Computed values

DFT-r2SCAN predicts that interstitial H in amorphous In-Ga-Zn oxide (In:Ga:Zn = 3:1:2) (mean over O sites bonded to 2 Ga + 1 Zn) (remark: a learned potential made the glass; not checked against measurements) has a ΔE vs the average O site for the +1 charge state of -0.05 eV.
harmonic transition-state theory on RPBE//rev-vdW-DF2 predicts that the reaction Ni(CH2CHCH2)(Cp)* → Ni(cyclo[CCHCHCHCH])(CH2CHCH2)* + H* on Al/Ni-terminated NiAl(110) precovered with 2.1 CH3CH(CH2)CH3 per nm² (0.94 nm² of surface per periodic cell) (remark: may be too fast, as any rise to the separated fragments isn't counted) has a log10 of the reactive sticking coefficient at 300 °C, neglecting site blocking by the layer of -22.2.
PBE0-D3(BJ)/SMD//B3LYP-D4 gives Ge-Si bond breaking by OH⁻(aq) in SiGe modeled as a GeH₂(SiH₃)-SiH₃ cluster (no added explicit waters, c(etchant) = 1 mol dm⁻³, adduct-free direct pathway) (remark: this method missed its lab check; with so few waters the barrier may be far off; ωB97M-V's barriers for Ge and SiGe are far above those from measured etch rates) a Gibbs free energy barrier at 25 °C (largest rise from the reactants or any preceding minimum) of 71.9 kJ mol⁻¹ and a decadic logarithm of the Eyring–Polanyi rate per bond in s⁻¹ at 25 °C with etchant at 1 mol dm⁻³ of 0.2.
HSE06 ΔSCF on r2SCAN+rVV10 geometries gives a Cl atom (bonded to Si; accepting an H bond from O) of intact adsorbed SiH2Cl2 on hydroxylated anatase TiO2(001), with 4.7 terminal OH per nm² (coverage 0.78 per nm²) (remark: not checked against measurements; the real surface's full reconstruction is left out; partly dissociated, with a bond stretched by over 18%) a chemical shift ΔE_b of the chlorine 2p3/2 binding energy relative to chlorine bonded to silicon in SiH₂Cl₂ vapour of -1.02 eV.
RPBE//r2SCAN+rVV10 predicts that the ligand transfer F* + Al(CH3)3 → CH3* + AlF(CH3)2, which hands CH3 to a top Hf atom (originally bonded to 6 F) on amorphous HfOF2 (1.39 nm² cell) (remark: not checked against measurements; one site of one small amorphous model) has a lowest bound-state energy found, referenced to the separated reactants of -0.70 eV and a reaction energy from the most strongly bound state found to the separated products of 1.03 eV.
HSE06 on r2SCAN geometries predicts that an O atom (bonded to 1 In and 3 Zn; 3.13 Å from the defect) at an O vacancy (charge 0; the missing O was bonded to 2 In and 1 Zn; nearest metals Zn at 1.2 Å, In at 1.9 Å, In at 2.1 Å, Zn at 3.2 Å and Zn at 3.4 Å) in amorphous In-Zn oxide (In:Zn = 1:3) (remark: such values missed their lab check; a learned potential made the glass) has an oxygen-17 quadrupolar coupling C_Q of 2.32 MHz.
HSE06 on r2SCAN geometries gives a Ga atom (neighbours O at 1.81, 1.87, 1.90 and 1.97 Å; H at 1.78 Å; nearest metal Ga at 2.66 Å; 1.78 Å from the defect) at an O vacancy holding one H (charge 0; as H on metal; the missing O was bonded to 3 Ga; nearest metals Ga at 1.6 Å, Ga at 1.7 Å, Ga at 2.3 Å, Ga at 3.3 Å and Ga at 3.4 Å) in amorphous ternary oxide containing gallium and zinc in a mole ratio of 5 to 1 (remark: not checked against measurements; a learned potential made the glass; this method's Ga and In couplings were 30 to 70% too small in two measured radicals; the isotropic part lacks core polarization; this form is never the stable one in HSE06) an isotropic hyperfine parameter for ⁶⁹Ga of 253 MHz, a principal value of A(⁶⁹Ga) with the smallest magnitude of 227 MHz, a ⁶⁹Ga HFC tensor principal value of intermediate magnitude of 230 MHz and a largest-magnitude ⁶⁹Ga A-tensor principal component of 301 MHz.
RPBE//rev-vdW-DF2 gives CH₃ adsorbed on Mo(321) already carrying 10.8 F adatoms per square nanometre (1.11 nm² of surface per periodic cell) (remark: the same calculation in rev-vdW-DF2 missed its lab check on clean surfaces) an adsorption energy ΔE_ads (exothermic negative) of -1.14 eV and a coverage-induced change in adsorption energy from the clean surface (positive if weaker) of 1.20 eV.
HSE06 ΔSCF on r2SCAN+rVV10 geometries predicts that an F atom (bonded to 4 La of the surface) of reacted MoF6 (split into F5MoO (with O from the slab, on La) and F (on La)) on unfunctionalized (0001) face of hexagonal La₂O₃ (adsorbed at an areal density of 0.83/nm²) (remark: not checked against measurements; other products may be lower; a little less sure, as it converged slowly) has a chemical shift ΔE_b of the fluorine 1s binding energy relative to fluorine bonded to molybdenum in MoF₆ vapour of -4.02 eV.
DFT (LDA) gives antipolar orthorhombic (Pbca) ZrO2 (clamped to the polar phase's (101) plane at +1% biaxial strain, in its own lowest orientation) (remark: not checked against measurements) an energy above the polar Pca2_1 film of -9.9 meV per formula unit.
DFT-r2SCAN gives an O atom (neighbours Ga at 1.99 Å (which has 5 O), Zn at 2.00 Å (6 O), Zn at 2.04 Å (4 O), Ga at 2.05 Å (5 O)) in amorphous Ga-Zn oxide (Ga:Zn = 1:1) (defect-free, quenched sample 4) (remark: not checked against measurements; a learned potential made the glass) a ΔE_B(O 1s, initial state) with respect to the pristine-film O average of -0.85 eV.
PBEsol on rescaled r2SCAN geometries predicts that a suspended (101)-oriented film, 1.12 nm in thickness, of Al₂Cu (I4/mcm) (18 atomic planes, both surfaces ending in Al 0.34 Å above the adjacent Cu plane as cut, ordered Cl overlayer adsorbed on the upper surface at a coverage of 4.3 atoms nm⁻²) (remark: this method missed its lab check on elements' work functions) has a mean work function φ (upper and lower surfaces) of 4.70 eV.
DD-PBE0 on HSE06 geometries predicts that Ti on Al's site next to interstitial H in wurtzite AlN (P63mc) (charge -1, spin 1/2, about Cs symmetry, nucleus: Ti with 1 H at 1.73 Å and 4 N at 1.99 to 2.13 Å, part of the defect and with the most spin) (remark: not checked against measurements) has an e²qQ/h of ⁴⁷Ti of -58.0 MHz.
r2SCAN+rVV10 predicts that the band of the Si-H stretch of SiH2 bonded to N and O (2 modes per cell) at the reacting site after the step O-SiMe3* + SiH2(NEt2)2 → O-SiH2(NEt2)* + SiMe3(NEt2) (earlier: SiMe3(NMe2) binds at O-H and loses NMe2 as HNMe2) on α-cristobalite SiO₂(101) surface with 4.9 single silanol groups per nm² (cell covering 1.6 square nanometres) (remark: such values missed their lab check in r2SCAN+rVV10; the product may have lower forms) has an intensity-weighted centroid of the harmonic frequencies of 2222 1/cm, a ν_anh (Morse estimate) of 2146 1/cm and a harmonic wavenumber after deuteration (H → D) of 1598 1/cm.
harmonic transition-state theory on optB88-vdW//rev-vdW-DF2 predicts that the reaction Ru(acac)2(CO)2* → Ru(acac)2(CO)* + CO* on Ru(0001) precovered with 5.7 CO per nm² (1.59 nm² cell, acac: acetylacetonate) (remark: the same calculation in rev-vdW-DF2 missed its lab check on clean surfaces' barriers; may be too fast, as any rise to the separated fragments isn't counted) has a log10 k_f(200 °C) in s⁻¹ of 10.2, a log10 k_f(300 °C) in s⁻¹ of 10.8 and a log10 k_f(400 °C) in s⁻¹ of 11.2.
DFT-r2SCAN gives an O atom (bonded to 1 In and 3 Ga at 1.89 to 2.21 Å) in amorphous oxide with a metal composition of In:Ga:Zn = 1:3:2 (non-defective cell, melt-quench realization 6) (remark: such values missed their lab check; a learned potential made the glass; the sign means little, as η is near 1) an oxygen-17 quadrupolar coupling C_Q of 3.53 MHz and a η (EFG) of 0.93.
HSE06 (partly with r2SCAN force constants) + T-matrix and Boltzmann transport gives C on N's site in wurtzite InN (P63mc) (neutral, 1 unpaired electron, 1e20 defects/cm³, averaged over directions) (remark: the same calculation in r2SCAN missed its lab check; leaves out scattering by the defect's spin or reorientation; rough, as its electronic state depends on the k-points) a phonon thermal conductivity degradation (T = 300 K) of 63 % and a 300 K thermal resistivity rise due to defects of 13 m K/kW.
harmonic transition-state theory on r2SCAN+rVV10//rev-vdW-DF2 gives the reaction Ni(iPr-dad)2* → Ni(iPr-dad)* + iPr-dad* on Ni/Si-terminated NiSi(111) precovered with 7.8 Ni per nm² (1.54 nm² cell, iPr-dad: 1,4-diisopropyl-1,4-diazabutadiene) (remark: the same calculation in rev-vdW-DF2 missed its lab check on clean surfaces' barriers; DFT didn't follow the whole path; may be too fast, as any rise to the separated fragments isn't counted) a log10 k_f(200 °C) in s⁻¹ of 1.8, a log10 k_f(300 °C) in s⁻¹ of 4.0, a log10 k_f(400 °C) in s⁻¹ of 5.5 and a log10 of the reaction probability per gas-surface collision at 300 °C of 0.0.
DFT-r2SCAN gives a Zn atom (bonded to 6 O; 3.92 Å from the defect) at an O vacancy with one H 2.5 Å away (charge -1; as H on metal; the missing O was bonded to 2 Ga and 2 Zn; the metals nearest to the vacant site are Zn at 1.6 Å, Ga at 2.1 Å, Ga at 2.2 Å, Zn at 2.4 Å and Ga at 3.6 Å) in amorphous ternary oxide containing gallium and zinc in a mole ratio of 2 to 1 (remark: not checked against measurements; a learned potential made the glass; metals trap two of the electrons; without the cell's charged background, about 0.2 eV higher per unit of positive charge; with the core hole its sign may differ) a ΔE_B(Zn 1s, initial state) with respect to the pristine-film Zn average of -0.36 eV and a Zn 1s BE shift (initial state only, same atom, defective minus pristine) of -0.01 eV.
r2SCAN ΔSCF predicts that an interstitial hydrogen atom complexed with a zirconium vacancy defect in O₄SiZr (I4₁/amd) (charge -1, atom: O with 1 O at 1.49 Å, 1 Si at 1.71 Å and 1 Zr at 2.39 Å, 2.3 Å from the defect) (remark: such values missed their lab check) has an initial-state O 1s binding-energy shift with respect to the pristine crystal of 2.28 eV.
r2SCAN on HSE06 geometries predicts that vanadium on the silicon site complexed with phosphorus on the carbon site in 4H-CSi (4H polytype, charge 0, spin 1, on the quasi-cubic site of C and the quasi-cubic site of Si, about C3v symmetry, nucleus: C with 4 Si at 1.87 to 1.89 Å, 4.03 Å from the atom with the most spin, mean of 6 alike) has a spin density integrated over the atom's Voronoi cell of 0.007 electrons.
HSE06 ΔSCF on r2SCAN+rVV10 geometries gives an O atom (in O4Ru; bonded to Ru, and to Si of the surface; O-Ru 2.01 Å, O-surface Si 1.63 Å; one of 2 alike) of reacted RuO4 (inserted into a surface Si-Si bond) on bare Si(100), with buckled dimers (p(2×2)) (coverage 0.85 per nm²) (remark: its lab check passed, but had no case like this; other products may be lower) a BE(O 1s) relative to E_vac of the surface prior to adsorption (single-line experimental calibration) of 534.28 eV.
ωB97M-V/C-PCM//B3LYP-D4 predicts that the aqueous cleavage of the Si-As bond of SiH2(OH)-AsH2 (a cluster model of arsenic-doped silicon) by water (helped by H3PO4) (3 further explicit waters, etchant at 1 mol/L, direct path with no adduct) (remark: this method missed its lab check) has a Gibbs energy change ΔG for forming the prereaction complex from the separated reactants at 25 °C of 23.6 kJ mol⁻¹, a Gibbs free energy change from the isolated reactants to the first transition state, which involves hydrogen transfer, at 25 °C of 96.9 kJ mol⁻¹, a free energy of the intermediate before bond cleavage with respect to the isolated reactants at 25 °C of 92.9 kJ mol⁻¹, a Gibbs energy of the second transition state relative to the separated reactants (Si-O forms, Si-As breaks and H transfer, 25 °C) of 94.4 kJ/mol and a product-complex free energy at 25 °C, referenced to the free reactants of -41.5 kJ mol⁻¹.
r2SCAN ΔSCF on r2SCAN+rVV10 geometries predicts that a Cl atom (in ClH2Si; bonded to Si; accepting an H bond from O) of reacted SiH2Cl2 (split into ClH3OSi (with OH from the slab, with no bond to the surface) and Cl (on Al)) on α-Al₂O₃ with a hydroxylated (0001) facet carrying terminal OH at 5.1 nm⁻² and bridged OH at 5.1 nm⁻² (adsorbed at an areal density of 0.73/nm²) (remark: not checked against measurements; other products may be lower) has a chemical shift ΔE_b of the chlorine 2p3/2 binding energy relative to chlorine bonded to silicon in SiH₂Cl₂ vapour of -1.19 eV, an initial-state contribution to the chlorine 2p3/2 chemical shift from chlorine bonded to silicon in SiH₂Cl₂ vapour of -0.33 eV and an electronic relaxation part of the chlorine 2p3/2 XPS shift, referenced to Cl attached to Si in SiH₂Cl₂ vapour of -0.86 eV.